Calculated properties

r²SCAN predicts that Na5Sn2 (R-3m) has a resistivity times mean free path along worst axis of 49.0 ×10⁻¹⁶ Ω m². r²SCAN predicts that ScOs2 (P63/mmc) has a nearest neighbours (Os–Os) of 2.49 Å and a nearest neighbours (Sc–Os) of 3.02 Å. r²SCAN predicts that tetragonal GaFe<sub>5</sub>Nb<sub>2</sub>B<sub>2</sub> (P4/mbm) has a net moment of 0.17 μB per atom. r²SCAN+rVV10 gives monoclinic PtPdTe<sub>4</sub> (P2/m) a mean Bader basin volume (Pd) of 18.5 Å³, a mean Bader basin volume (Pt) of 20.9 Å³ and a mean Bader basin volume (Te) of 27.2 Å³. r²SCAN predicts that CaLaPtZn (Amm2) has an interband ε2 (0.5 eV) of 91, an interband ε2 (0.75 eV) of 66, an interband ε2 (1 eV) of 46, an interband ε2 (1.25 eV) of 27, an interband ε2 (1.5 eV) of 22 and an interband ε2 (2 eV) of 9.9. r²SCAN predicts that cubic CoMgLa<sub>4</sub> (F-43m) has a quadrupole coupling size (Co) of 50.1 MHz and a highest NQR line (Co) of 10.7 MHz. r²SCAN + SOC predicts that monoclinic Al<sub>2</sub>Ag<sub>2</sub>Te<sub>3</sub>Se (C2) has a valence split off energy of 0.54 eV, a valence spin splitting of 16 meV, a valence spin splitting coefficient α of 0.38 eV Å, a conduction spin splitting of 0.00 meV and a conduction spin splitting coefficient α of 0.14 eV Å. r²SCAN gives tetragonal HgRb<sub>2</sub>O<sub>2</sub> (I4/mmm) a hole mass (in the ab plane) of 2.8 m_e and a hole mass (along c) of 7.5 m_e.